Calculated properties

F-terminated m-HfO2(-111) (18.3 F nm⁻²), surface Hf atom (bonded to 7 O and F; 5.5 Å below the adsorbate-free surface's top heavy atom) beside intact adsorbed HfI4, coverage 0.76 per nm²
functional: r2SCAN ΔSCF on r2SCAN+rVV10 geometries
remark: its lab check passed, but had no case like this; the surface is metastable, as it has a lower form; at best metastable, as a reacted form is lower; a bond of the surface opens; less sure for a transition metal in a compound
Hf 4f7/2 CLS relative to the substrate component: -0.06 eV
initial-state contribution to the substrate-referenced hafnium 4f7/2 binding-energy shift: 0.00 eV
final-state component of the Hf 4f7/2 CLS (referenced to the substrate line): -0.06 eV

Nb_5 cluster on the clean GaN(10-10) surface, unreacted with the surface
functional: r2SCAN+rVV10
remark: this method missed its lab check; a larger cell may hold a lower, longer shape; the program warned about an electronic state
flat-lying to heaped or upright conversion energy: 0.92 eV